[DFT (PBEsol)] Au4ZnGe [No. 70], (010) surface, 11.3 Å film: work function = 5.02 eV
[PBEsol+D3] CaAl4 [No. 139], (100) surface, 8.6 Å film: work function = 3.91 eV
[DFT (PBEsol)] Nb2TiSe6, P(Se) (next to 1 Nb and 2 Ti) in a sheet, 1 in 18: work function = 5.04 eV
[DFT (r2SCAN)] Ti3MoC4 [No. 12], (010) surface, 6.1 Å film: work function = 4.00 eV